Computed values

The (1 1 0) facet of Ni-diopside (CaNiSi2O6) (terminated by O over Ni, from the bulk band edges) was studied in r2SCAN+U, where its electron affinity equals 2.71 eV.
Within HSE06, the (0 0 1) facet of In(SeO3)(OH) [P-1] (terminated by 2 O over Se, from the bulk band edges) is found to have an electron affinity of 2.92 eV.
Within r2SCAN+rVV10, a ZnSnSbP(0 0 1) slab [Cc] (terminated by half a layer of SbP over ZnSn, from the bulk band edges) is found to have an electron affinity of 4.26 eV.
As measured, SiC (4H, P63mc) has an electron affinity of 3.2 eV. Within r2SCAN, a 33R-silicon carbide(01-12) slab (terminated by C over Si, C, Si (out of SiC) and C, from the bulk band edges) is found to have an electron affinity of 3.88 eV.
Within r2SCAN, the (0 0 1) facet of In2O(PO4) [P-1] (terminated by O over In, from the bulk band edges) is found to have an electron affinity of 3.73 eV.
Within r2SCAN, a barium carbide(1 0 -1) slab [C2/c] (terminated by C over Ba, from the bulk band edges) is found to have an electron affinity of 2.34 eV.
Within r2SCAN, the (10-11) surface of Y2ScN3 [P-3m1] (ending in half a plane of Sc over N, from the bulk band edges) is found to have an electron affinity of 2.36 eV.
a Bi2MoO6(1 0 0) slab [Pca21] (terminated by O (out of 3 O) over 2 O (out of 3 O) and O, from the bulk band edges) was studied in r2SCAN, where its electron affinity equals 4.87 eV.
Within HSE06, the (110) surface of Cu2MgSnTe4 [I-4] (ending in Te over CuMg, from the bulk band edges) is found to have an electron affinity of 5.01 eV.
The (100) surface of Na4UO5 [I4/m] (ending in Na over O and Na, from the bulk band edges) was studied in HSE06, where its electron affinity equals 1.13 eV.
Within r2SCAN, the (010) surface of Gd3NbO7 [P-1] (ending in half a plane of O over 2 O, 2 Gd, 2 Gd, 2 O, 2 O and 2 O, from the bulk band edges) is found to have an electron affinity of 2.59 eV.
Within r2SCAN+U, a CaWF5(1 0 -2) slab [C2/c] (terminated by F over CaWF3, from the bulk band edges) is found to have an electron affinity of 1.57 eV.